Crystal; Space group; Case; Theory; Remark; Density of states within about 0.4 eV of the Fermi level [states/eV per atom]
hexagonal ZrMoN2; #187; neutral N vacancy (V_N) (next to 2 Mo and 3 Zr), 32-site supercell; MS-B86bl; -; 0.413
trigonal Sr3Ti2AlO9; #164; neutral Ti vacancy (V_Ti), 45-site supercell; optB88-vdW; -; 0.670
tetragonal Sc2CuGa2; #127; neutral Ga on the Sc site (Ga_Sc), 30-site supercell; HISS; -; 0.435
orthorhombic Mg5Zn; #47; substitutional Cd on the Zn site (Cd_Zn), substitution level 1/12; DFT-HSE06; -; 0.340
tetragonal W3Si4; #139; -; rev-vdW-DF2; -; 0.211
TiMo3Se2Te6; P3m1; neutral Se vacancy (next to 3 Ti), 36-atom cell; MGGAC; doubtful: a reported test of magnetic order or of stability may not show what is said of it; 0.169
Sr2Au3Ga4Sb; C222; Al substituting for Ga (site 2 of 3), 1 in 12; DFT-HSE06; -; 0.321
trigonal Pd7Cu2; #162; -; DFT-r2SCAN; -; 1.216